We ran r2SCAN meta-GGA on the neutral Nb vacancy in Nb2Ru in I4/mmm, no. 139 (27-atom host supercell) and found that its mean outward shift of the defect site's first shell of neighbours is -0.023 Å and its largest shift of a host atom is 0.189 Å.
When the neutral In vacancy in Mg4Pd3In in P4/mmm, no. 123 (32-atom supercell, referenced to the pure elements) is calculated with PET-MAD-S 1.6 (machine-learned potential), the defect formation energy is 0.71 eV.
We ran DFT (PBEsol) on In7P4As3 in Cm, no. 8 and found that its energy of formation is -0.20 eV/atom.
We ran DFT (PBEsol) on Ta (001) in Im-3m, no. 229 (film thickness 11.5 Å) and found that its surface energy is 2.83 J/m2. Measurements on Ta (Im-3m) find a mean surface energy of 2.5 J/m² (solid-vapor, at the melting point).
We ran r2SCAN meta-GGA on Co2Ni5Ir in I4/mmm, no. 139 and found that its energy of formation is -0.01 eV/atom.
We ran r²SCAN50 on Rb4Au2O in C2/m, no. 12 and found that its calculated widest gap near the Fermi level is 3.574 eV and its calculated gap between filled and empty levels is 3.574 eV.
When the neutral Ge vacancy (4-fold site) in Ca2AgZn4Ge3 in P-4m2, no. 115 (30-atom supercell, referenced to the pure elements) is calculated with BEEF-vdW (remark: doubtful: it includes the strain energy of another functional's geometry), the defect formation energy is 0.97 eV.
We ran PBEsol+D3(BJ) on a (010) film of Ga3PAs2 (about 10 Å thick ({10-10} on the underlying hexagonal axes), with Sb for the outermost As) and found that its ionization energy is 3.87 eV.
When a Cd-for-Al substitution in Nb5Al in C2/m, no. 12 (substituted fraction x = 1/4) is calculated with r2SCAN meta-GGA, the density of states within about 0.4 eV of the Fermi level is 0.898 states/eV per atom.
We ran r2SCAN meta-GGA on BaGaAl (100) in P4/nmm, no. 129 (film thickness 8.9 Å) and found that its work function is 2.73 eV.
When Hf3Zr3GaSb2 in P-62m, no. 189 is calculated with r2SCAN meta-GGA, the density of states within about 0.2 eV of the Fermi level is 0.333 states/eV per atom.
When Nb2Co2In (100) in P4/mbm, no. 127 (film thickness 10.5 Å) is calculated with vdW-DF, the work function is 3.75 eV.
When Ga5N2As2Sb (11-20) in R3m, no. 160 (film thickness 3.7 Å) is calculated with r2SCAN meta-GGA, the surface energy is 0.07 J/m2.
We ran DFT (PBEsol) on an Al-for-Sn substitution in a sheet of ZrSnS2Se2 (in-plane strain ε_xx = ε_yy = -0.5%, 16.7% Al) and found that its density of states within about 0.4 eV of the Fermi level is 0.231 states/eV per atom.
We ran r²SCAN+SOC on PtSn2 (010) in P2_1/c, no. 14 (film thickness 13.1 Å) and found that its work function is 4.25 eV.
When SrY2Te4 in P2/m, no. 10 is calculated with DFT (PBEsol), the calculated widest gap near the Fermi level is 0.508 eV and the calculated gap between filled and empty levels is 0.508 eV.